Calculated properties

r2SCAN+rVV10 predicts that a loss peak (mostly the antisymmetric deformation of CH3 bonded to Si) in the infrared difference spectrum (after less before, reacting groups only, field normal to the surface, 20 cm-1 line width) of the step O-SiMe3* + SiCl4 → O-SiCl3* + SiMe3Cl (earlier: SiMe3(NMe2) binds at O-H and loses NMe2 as HNMe2) on α-cristobalite SiO₂(101) surface with 4.9 single silanol groups per nm² (1.6 nm² cell) (remark: such values missed their lab check in r2SCAN+rVV10; the product may have lower forms) has a harm. freq. of 1464 1/cm.